Relaxed structures from a DFT study of interstitial Al at the Si core of the Lomer edge dislocation in SiC (F-43m)

They can include metastable forms and reference structures, such as a clean host or a free molecule. Learned potentials proposed many of the starting structures, and made any amorphous part.

The defect in the dipole's cell (AlC280Si280, net moment 1 μB), relaxed in r2SCAN:
561
Lattice="15.3561 -15.482 -1.5404 15.3562 15.482 1.5401 0 0 12.3218" pbc="T T T"
Si 15.3 -13.819 -0.001
C 16.951 -12.721 -0.001
C 13.905 -12.65 0
Si 15.737 -9.394 -0.001
Si 18.814 -9.437 0
Si 12.729 -9.314 0
Si 9.723 -9.201 -0.001
C 20.421 -8.351 0.001
C 14.269 -8.262 -0.001
C 17.305 -8.303 0
C 8.184 -8.185 -0.001
C 11.263 -8.2 -0.001
Si 6.649 -5.145 -0.003
Si 9.723 -5.15 -0.001
Si 12.743 -5.075 0.002
Si 15.745 -4.999 0.004
Si 18.825 -4.949 0.001
Si 21.97 -4.888 0
Si 25.12 -4.893 0
C 8.185 -4.158 -0.005
C 11.204 -4.063 0.003
C 5.186 -4.03 -0.007
C 14.188 -3.928 0.009
C 17.228 -3.867 0.001
C 20.349 -3.797 0
C 26.743 -3.8 0
C 23.547 -3.702 0
Si 7.056 -1 0.001
Si 9.37 -1.037 0.021
Si 4.171 -0.662 0
Si 12.223 -0.691 0.012
Si 1.112 -0.581 0
Si 15.271 -0.592 -0.002
Si 18.371 -0.521 -0.001
Si 28.722 -0.518 0
Si 21.559 -0.368 0
Si 25.533 -0.368 0
C 10.548 0.315 0.065
C 15.052 -14.906 1.539
Si 14.061 -11.561 1.54
Si 17.105 -11.628 1.539
C 18.74 -10.554 1.539
C 15.65 -10.485 1.539
C 12.667 -10.369 1.539
Si 8.183 -7.172 1.539
Si 11.266 -7.179 1.539
Si 14.285 -7.196 1.539
Si 17.323 -7.193 1.537
Si 20.425 -7.199 1.536
Si 23.541 -7.222 1.539
C 6.639 -6.16 1.539
C 9.728 -6.165 1.539
C 12.777 -6.12 1.539
C 15.793 -6.091 1.539
C 18.865 -6.074 1.537
C 21.989 -6.045 1.539
Si 8.184 -3.165 1.543
Si 5.255 -2.992 1.539
Si 11.137 -3.023 1.542
Si 14.063 -2.839 1.541
Si 17.111 -2.765 1.539
Si 20.267 -2.672 1.539
Si 26.826 -2.674 1.54
Si 23.546 -2.545 1.54
C 6.778 -2.023 1.539
C 12.475 -1.784 1.543
C 3.924 -1.747 1.539
C 15.484 -1.682 1.539
C 18.574 -1.618 1.54
C 28.519 -1.616 1.54
C 21.78 -1.485 1.54
C 25.313 -1.485 1.54
Si 10.201 1.395 1.535
Si 6.224 1.45 1.538
Si 3.031 1.604 1.539
Si 13.352 1.584 1.535
Si 16.434 1.656 1.539
Si 19.447 1.757 1.539
Si 27.64 1.758 1.54
Si 22.255 2.086 1.54
Si 24.83 2.086 1.54
C 8.15 2.4 1.538
C 11.622 2.644 1.541
C 4.757 2.662 1.54
C 14.78 2.751 1.54
C 17.826 2.83 1.54
C 20.704 3.051 1.54
C 26.381 3.051 1.54
C 23.543 3.324 1.54
Si 6.606 5.944 1.54
Si 9.747 5.916 1.535
Si 12.911 6.032 1.54
Si 15.991 6.088 1.54
Si 18.998 6.17 1.539
Si 22.002 6.282 1.539
C 8.184 7.094 1.54
C 11.295 7.108 1.54
C 14.422 7.177 1.542
C 17.461 7.227 1.54
C 20.463 7.285 1.539
Si 19.002 10.429 1.537
Si 12.904 10.522 1.54
Si 15.997 10.494 1.54
C 14.509 11.616 1.54
C 17.563 11.582 1.54
C 9.61 -2.067 1.55
Si 15.291 -13.82 3.08
C 16.94 -12.72 3.08
C 13.899 -12.649 3.08
Si 15.732 -9.392 3.078
Si 18.803 -9.431 3.074
Si 12.726 -9.313 3.079
Si 9.722 -9.2 3.08
C 14.266 -8.261 3.079
C 17.298 -8.299 3.076
C 20.408 -8.339 3.072
C 8.183 -8.184 3.08
C 11.261 -8.199 3.079
Si 9.722 -5.153 3.081
Si 6.647 -5.148 3.083
Si 12.744 -5.078 3.078
Si 15.746 -5.002 3.075
Si 18.826 -4.951 3.077
Si 21.969 -4.888 3.079
Si 25.119 -4.892 3.08
C 8.182 -4.164 3.087
C 11.204 -4.067 3.079
C 5.184 -4.033 3.085
C 14.188 -3.931 3.072
C 17.228 -3.868 3.077
C 20.348 -3.797 3.079
C 26.743 -3.8 3.08
C 23.546 -3.702 3.08
Si 7.047 -1.009 3.078
Si 9.355 -1.041 3.075
Si 4.167 -0.666 3.078
Si 12.242 -0.71 3.075
Si 1.111 -0.582 3.079
Si 15.278 -0.598 3.079
Si 18.373 -0.522 3.08
Si 28.721 -0.519 3.08
Si 21.559 -0.368 3.08
Si 25.532 -0.368 3.08
C 5.883 0.391 3.08
C 10.521 0.352 3.086
C 2.781 0.519 3.08
C 13.607 0.497 3.079
C 16.686 0.568 3.08
C 19.774 0.671 3.08
C 27.317 0.672 3.08
C 22.727 1.069 3.08
C 24.361 1.068 3.08
Si 8.167 3.559 3.082
Si 11.482 3.746 3.076
Si 4.883 3.77 3.077
Si 14.622 3.845 3.079
Si 17.667 3.919 3.079
Si 20.612 4.104 3.08
Si 26.471 4.104 3.08
Si 23.541 4.29 3.08
C 6.576 4.784 3.082
C 9.774 4.753 3.085
C 12.98 4.913 3.082
C 16.076 4.994 3.08
C 19.059 5.114 3.08
C 22.014 5.276 3.08
C 25.068 5.275 3.08
Si 11.29 8.258 3.081
Si 14.407 8.286 3.081
Si 17.449 8.297 3.079
Si 20.46 8.307 3.079
C 9.741 9.432 3.081
C 12.858 9.394 3.081
C 15.943 9.402 3.081
C 18.959 9.382 3.079
Si 14.626 12.72 3.08
Si 17.686 12.668 3.079
C 16.257 13.813 3.08
C 15.037 -14.909 4.62
Si 14.049 -11.561 4.621
Si 17.078 -11.626 4.62
C 15.634 -10.48 4.619
C 18.705 -10.537 4.615
C 12.661 -10.366 4.62
Si 8.183 -7.174 4.621
Si 11.267 -7.18 4.62
Si 14.284 -7.195 4.619
Si 17.319 -7.192 4.617
Si 20.421 -7.197 4.616
Si 23.536 -7.22 4.62
C 6.638 -6.164 4.622
C 9.73 -6.167 4.621
C 12.777 -6.119 4.619
C 15.791 -6.089 4.617
C 18.863 -6.074 4.617
C 21.985 -6.043 4.619
Si 8.188 -3.157 4.625
Si 5.258 -2.985 4.626
Si 11.151 -3.03 4.614
Si 14.088 -2.859 4.606
Si 17.122 -2.771 4.618
Si 20.271 -2.674 4.619
Si 26.824 -2.674 4.62
Si 23.547 -2.545 4.62
C 9.622 -2.055 4.612
C 6.788 -2.001 4.636
C 3.917 -1.75 4.617
C 12.511 -1.816 4.594
C 15.501 -1.691 4.616
C 18.583 -1.621 4.619
C 28.517 -1.616 4.62
C 21.783 -1.486 4.62
C 25.312 -1.485 4.62
Si 10.275 1.371 4.628
Si 6.187 1.456 4.618
Si 3.013 1.601 4.62
Si 13.383 1.571 4.622
Si 16.446 1.653 4.621
Si 19.452 1.756 4.62
Si 27.637 1.758 4.62
Si 22.256 2.086 4.62
Si 24.83 2.086 4.62
C 11.643 2.642 4.624
C 4.733 2.668 4.621
C 14.792 2.751 4.621
C 17.831 2.83 4.62
C 20.706 3.052 4.62
C 26.379 3.052 4.62
C 23.543 3.324 4.62
Si 9.738 5.914 4.625
Si 6.584 5.965 4.607
Si 12.906 6.029 4.622
Si 15.991 6.089 4.62
Si 18.998 6.17 4.619
Si 22.001 6.282 4.62
C 8.177 7.095 4.622
C 11.29 7.104 4.625
C 14.419 7.174 4.621
C 17.46 7.227 4.62
C 20.462 7.286 4.62
Si 19.001 10.428 4.622
Si 12.904 10.523 4.62
Si 15.997 10.495 4.62
C 14.509 11.617 4.62
C 17.563 11.582 4.619
C 8.097 2.414 4.654
Si 12.342 -0.769 6.126
C 10.721 0.242 6.084
Si 8.04 3.63 6.141
C 6.512 4.835 6.146
Si 15.265 -13.819 6.161
C 16.882 -12.717 6.16
C 13.879 -12.649 6.16
Si 15.727 -9.391 6.161
Si 18.793 -9.427 6.16
Si 12.724 -9.313 6.161
Si 9.722 -9.201 6.161
C 14.263 -8.258 6.161
C 17.292 -8.295 6.16
C 20.398 -8.334 6.158
C 8.184 -8.185 6.161
C 11.261 -8.199 6.161
Si 9.726 -5.153 6.161
Si 6.65 -5.148 6.162
Si 12.747 -5.077 6.159
Si 15.75 -5.003 6.157
Si 18.828 -4.952 6.159
Si 21.969 -4.888 6.16
Si 25.118 -4.892 6.161
C 8.188 -4.161 6.162
C 11.207 -4.062 6.158
C 5.189 -4.03 6.165
C 14.193 -3.931 6.154
C 17.232 -3.87 6.159
C 20.35 -3.798 6.16
C 26.742 -3.8 6.16
C 23.546 -3.702 6.16
Si 7.037 -0.965 6.176
Si 9.43 -1.049 6.15
Si 4.133 -0.672 6.154
Si 1.095 -0.585 6.159
Si 15.316 -0.609 6.16
Si 18.388 -0.525 6.16
Si 28.714 -0.52 6.16
Si 21.564 -0.369 6.16
Si 25.531 -0.368 6.16
C 5.816 0.398 6.158
C 2.75 0.516 6.16
C 13.671 0.477 6.157
C 16.714 0.563 6.16
C 19.785 0.669 6.16
C 27.311 0.671 6.16
C 22.729 1.069 6.16
C 24.361 1.069 6.16
Si 11.492 3.728 6.168
Si 4.822 3.785 6.153
Si 14.632 3.844 6.161
Si 17.672 3.919 6.161
Si 20.613 4.104 6.16
Si 26.467 4.104 6.16
Si 23.54 4.29 6.16
C 9.744 4.731 6.182
C 12.977 4.912 6.161
C 16.079 4.997 6.159
C 19.061 5.115 6.16
C 22.014 5.277 6.16
C 25.066 5.277 6.16
Si 11.288 8.26 6.163
Si 14.407 8.287 6.16
Si 17.448 8.296 6.161
Si 20.459 8.305 6.161
C 9.738 9.432 6.161
C 12.858 9.395 6.161
C 15.943 9.402 6.16
C 18.958 9.38 6.162
Si 14.624 12.719 6.159
Si 17.681 12.664 6.158
C 16.252 13.81 6.159
C 15.037 -14.909 7.701
Si 14.048 -11.561 7.701
Si 17.075 -11.625 7.702
C 15.632 -10.479 7.702
C 18.7 -10.534 7.705
C 12.66 -10.366 7.701
Si 8.185 -7.173 7.701
Si 11.268 -7.179 7.701
Si 14.284 -7.194 7.702
Si 17.319 -7.191 7.702
Si 20.42 -7.196 7.704
Si 23.535 -7.219 7.702
C 6.641 -6.162 7.702
C 9.732 -6.165 7.702
C 12.777 -6.116 7.702
C 15.79 -6.086 7.702
C 18.863 -6.073 7.702
C 21.985 -6.043 7.701
Si 8.196 -3.159 7.699
Si 5.265 -2.979 7.701
Si 11.162 -3.027 7.698
Si 14.095 -2.859 7.698
Si 17.128 -2.772 7.701
Si 20.273 -2.674 7.701
Si 26.824 -2.675 7.701
Si 23.547 -2.545 7.701
C 9.624 -2.055 7.692
C 6.805 -1.992 7.701
C 12.526 -1.815 7.694
C 3.92 -1.747 7.701
C 15.513 -1.694 7.701
C 18.589 -1.622 7.701
C 28.516 -1.617 7.701
C 21.786 -1.486 7.701
C 25.311 -1.486 7.701
Si 8.45 1.041 7.737
Si 10.675 1.165 7.707
Si 5.935 1.503 7.7
Si 2.936 1.609 7.701
Si 13.464 1.558 7.705
Si 16.472 1.65 7.702
Si 19.461 1.755 7.701
Si 27.627 1.758 7.701
Si 22.258 2.086 7.701
Si 24.827 2.086 7.701
C 7.579 2.597 7.705
C 11.764 2.629 7.7
C 4.56 2.695 7.7
C 14.839 2.752 7.701
C 17.848 2.831 7.7
C 20.711 3.054 7.701
C 26.373 3.053 7.701
C 23.542 3.325 7.701
Si 9.731 5.915 7.706
Si 6.57 5.976 7.701
Si 12.907 6.034 7.7
Si 15.991 6.089 7.701
Si 18.998 6.169 7.701
Si 22.002 6.282 7.701
C 8.169 7.099 7.701
C 11.287 7.106 7.701
C 14.42 7.177 7.698
C 17.46 7.226 7.701
C 20.462 7.284 7.702
Si 19.002 10.429 7.703
Si 12.904 10.523 7.701
Si 15.997 10.495 7.7
C 14.508 11.617 7.7
C 17.564 11.582 7.7
Si 15.29 -13.82 9.241
C 16.934 -12.72 9.241
C 13.897 -12.65 9.241
Si 15.73 -9.391 9.243
Si 18.799 -9.428 9.247
Si 12.727 -9.313 9.242
Si 9.723 -9.201 9.241
C 14.265 -8.259 9.242
C 17.295 -8.296 9.245
C 20.403 -8.335 9.25
C 8.185 -8.185 9.241
C 11.262 -8.199 9.242
Si 6.653 -5.144 9.24
Si 9.728 -5.15 9.241
Si 12.747 -5.073 9.243
Si 15.748 -5 9.244
Si 18.828 -4.952 9.244
Si 21.97 -4.888 9.242
Si 25.119 -4.893 9.241
C 8.191 -4.157 9.239
C 11.208 -4.058 9.243
C 5.19 -4.028 9.237
C 14.191 -3.926 9.246
C 17.232 -3.869 9.243
C 20.35 -3.798 9.242
C 26.743 -3.8 9.241
C 23.547 -3.702 9.241
Si 9.463 -1.053 9.243
Si 7.041 -0.957 9.222
Si 4.135 -0.669 9.248
Si 1.096 -0.584 9.243
Si 15.313 -0.603 9.244
Si 18.387 -0.524 9.242
Si 28.715 -0.519 9.241
Si 21.564 -0.368 9.241
Si 25.531 -0.368 9.241
C 5.815 0.404 9.244
C 2.749 0.517 9.241
C 13.677 0.479 9.245
C 16.717 0.564 9.242
C 19.787 0.669 9.241
C 27.311 0.67 9.241
C 22.73 1.069 9.241
C 24.361 1.069 9.241
Si 4.815 3.788 9.25
Si 14.633 3.845 9.244
Si 17.672 3.919 9.242
Si 20.614 4.104 9.241
Si 26.467 4.104 9.241
Si 23.541 4.29 9.241
C 9.737 4.729 9.225
C 12.984 4.922 9.231
C 16.082 4.997 9.241
C 19.061 5.115 9.242
C 22.014 5.276 9.241
C 25.066 5.276 9.241
Si 11.289 8.259 9.24
Si 14.407 8.286 9.24
Si 17.449 8.296 9.241
Si 20.461 8.306 9.242
C 9.738 9.432 9.241
C 12.858 9.395 9.241
C 15.943 9.402 9.241
C 18.959 9.38 9.241
Si 14.623 12.719 9.241
Si 17.682 12.665 9.241
C 16.251 13.81 9.241
Si 12.344 -0.767 9.269
C 10.756 0.2 9.259
Si 8.009 3.636 9.277
Si 11.506 3.723 9.255
C 6.498 4.848 9.253
C 8.015 2.428 10.746
C 15.052 -14.906 10.781
Si 14.06 -11.561 10.781
Si 17.102 -11.627 10.781
C 18.735 -10.552 10.783
C 15.648 -10.484 10.782
C 12.667 -10.368 10.781
Si 8.185 -7.172 10.781
Si 11.268 -7.179 10.782
Si 14.285 -7.194 10.783
Si 17.321 -7.191 10.785
Si 20.424 -7.198 10.787
Si 23.54 -7.222 10.782
C 6.641 -6.161 10.779
C 9.731 -6.164 10.781
C 12.777 -6.117 10.782
C 15.791 -6.087 10.785
C 18.865 -6.073 10.785
C 21.988 -6.044 10.783
Si 8.193 -3.15 10.776
Si 5.263 -2.98 10.774
Si 11.155 -3.022 10.788
Si 14.084 -2.852 10.797
Si 17.12 -2.768 10.784
Si 20.27 -2.673 10.782
Si 26.825 -2.675 10.781
Si 23.547 -2.545 10.782
C 6.794 -1.994 10.764
C 9.624 -2.05 10.793
C 12.514 -1.81 10.811
C 3.919 -1.748 10.784
C 15.502 -1.689 10.785
C 18.583 -1.62 10.782
C 28.517 -1.616 10.782
C 21.784 -1.485 10.782
C 25.312 -1.486 10.781
Al 10.17 1.411 10.774
Si 6.188 1.481 10.783
Si 3.011 1.606 10.781
Si 13.358 1.593 10.778
Si 16.444 1.656 10.781
Si 19.453 1.756 10.781
Si 27.636 1.758 10.781
Si 22.257 2.086 10.781
Si 24.83 2.086 10.781
C 4.717 2.67 10.781
C 11.695 2.674 10.778
C 14.799 2.748 10.781
C 17.834 2.83 10.781
C 20.708 3.052 10.781
C 26.379 3.052 10.781
C 23.543 3.324 10.781
Si 9.736 5.91 10.776
Si 6.577 5.971 10.795
Si 12.909 6.029 10.78
Si 15.992 6.088 10.782
Si 18.998 6.169 10.782
Si 22.002 6.282 10.781
C 8.174 7.097 10.781
C 11.29 7.104 10.776
C 14.421 7.175 10.781
C 17.461 7.226 10.781
C 20.463 7.285 10.781
Si 19.004 10.43 10.78
Si 12.905 10.523 10.781
Si 15.997 10.495 10.781
C 14.509 11.617 10.781
C 17.565 11.583 10.782
C 5.884 0.395 12.318
C 2.781 0.52 12.321
C 13.607 0.5 12.32
C 16.686 0.568 12.321
C 19.774 0.67 12.322
C 27.317 0.672 12.321
C 22.727 1.069 12.321
C 24.361 1.068 12.321
Si 8.144 3.559 12.307
Si 11.495 3.739 12.304
Si 4.877 3.772 12.323
Si 14.623 3.846 12.319
Si 17.668 3.919 12.321
Si 20.612 4.104 12.321
Si 26.471 4.104 12.321
Si 23.542 4.29 12.321
C 9.77 4.748 12.312
C 6.565 4.794 12.325
C 12.986 4.923 12.328
C 16.078 4.995 12.322
C 19.06 5.114 12.322
C 22.014 5.276 12.321
C 25.069 5.275 12.321
Si 11.29 8.258 12.32
Si 14.407 8.285 12.322
Si 17.449 8.296 12.321
Si 20.461 8.307 12.321
C 9.741 9.432 12.321
C 12.859 9.394 12.321
C 15.944 9.402 12.322
C 18.96 9.38 12.319
Si 14.624 12.719 12.322
Si 17.683 12.666 12.324
C 16.253 13.811 12.323
